Simulation summary

K3Cl2Br (No. 164); PBEsol; calculated band gap 4.73 eV
In5AlP3As3 (No. 156), +1.8% shear strain between [11-20] and [1-100]; LDA (remark: doubtful: the gap is so narrow that the bands may be crossed or inverted); calculated band gap 0.12 eV
aluminum gallium magnesium oxide AlGaMgO4 (No. 160); HSE06; calculated band gap 4.71 eV
B2Nb2SO7 (No. 8), -3% biaxial strain in the (010) plane, other dimensions held; revTPSS; calculated band gap 1.29 eV